amorphous In-Ga-Zn oxide (In:Ga:Zn = 1:2:1), O atom (neighbours Ga at 1.83 Å (which has 4 O), Ga at 1.90 Å (5 O), Zn at 1.92 Å (4 O)), defect-free, quenched sample 5, 1 eV broadening, energy scale calibrated to ZnO's measured peak
functional: r2SCAN with half a core hole
remark: such values missed their lab check; a learned potential made the glass
oxygen K-edge photoabsorption onset (defined by σ reaching 0.25 Mb): 532.56 eV
center of gravity of the O K-edge absorption from 528 to 548 eV: 539.40 eV
O K-edge XAS peak position (1st of 2 peaks): 538.5 eV
position of the 2nd of 2 oxygen K-edge absorption peaks: 545.6 eV

amorphous InGaZnO4 of low density (5.24 g/cm³), O atom (neighbours Zn at 1.86 Å (which has 3 O), Zn at 1.89 Å (4 O), In at 2.05 Å (5 O)), defect-free, quenched sample 8, 1 eV broadening, energy scale calibrated to ZnO's measured peak
functional: r2SCAN with half a core hole
remark: such values missed their lab check; a learned potential made the glass
oxygen K-edge photoabsorption onset (defined by σ reaching 0.25 Mb): 531.67 eV
center of gravity of the O K-edge absorption from 528 to 548 eV: 538.69 eV
O K-edge XAS peak position (1st of 2 peaks): 537.6 eV
position of the 2nd of 2 oxygen K-edge absorption peaks: 545.2 eV

amorphous phase of In-Ga-Zn-O with 3:2:1 cation stoichiometry, O atom (neighbours Ga at 1.85 Å (which has 4 O), Ga at 1.93 Å (5 O), In at 2.17 Å (6 O)), defect-free, melt-quenched sample 7, broadened by 1 eV, energy scale aligned to the experimental peak of ZnO
functional: LAK with a full core hole on r2SCAN geometries
remark: such values missed their lab check; a learned potential made the glass
oxygen K-edge photoabsorption onset (defined by σ reaching 0.25 Mb): 532.17 eV
center of gravity of the O K-edge absorption from 528 to 548 eV: 538.60 eV
O K-edge XAS peak position (1st of 3 peaks): 533.9 eV
position of the 2nd of 3 oxygen K-edge absorption peaks: 537.0 eV
energy of the 3rd of 3 peaks in the O K-edge XAS spectrum: 541.5 eV

amorphous In-Ga oxide (In:Ga = 1:2), O atom (neighbours Ga at 1.92 Å (which has 5 O), In at 2.13 Å (6 O), In at 2.14 Å (6 O), In at 2.38 Å (6 O)), defect-free, quenched sample 3, 1 eV broadening, energy scale calibrated to ZnO's measured peak
functional: r2SCAN with half a core hole
remark: such values missed their lab check; a learned potential made the glass
oxygen K-edge photoabsorption onset (defined by σ reaching 0.25 Mb): 531.72 eV
center of gravity of the O K-edge absorption from 528 to 548 eV: 538.93 eV
O K-edge XAS peak position (1st of 3 peaks): 534.0 eV
position of the 2nd of 3 oxygen K-edge absorption peaks: 537.5 eV
energy of the 3rd of 3 peaks in the O K-edge XAS spectrum: 539.6 eV